{"compound": "Al(hfac)(CH3) adsorbed on Al/Cu-terminated θ-CuAl2(101)", "system": "hfac: hexafluoroacetylacetonate", "method": "rev-vdW-DF2", "max. O-C bond length (adsorbate) [Å]": 1.45, "longest C-C bond length in the adsorbate [Å]": 1.53, "max. C-F bond length (adsorbate) [Å]": 1.36}
{"compound": "HCOOH adsorbed on Ir(111) precovered with 2.5 Me-amd per nm²", "system": "1.61 nm² cell, Me-amd: N,N'-dimethylacetamidinate", "method": "rev-vdW-DF2", "max. O-C bond length (adsorbate) [Å]": 1.34, "intra-adsorbate C–H bond length [Å]": 1.12, "intra-adsorbate O–H bond length [Å]": 1.01}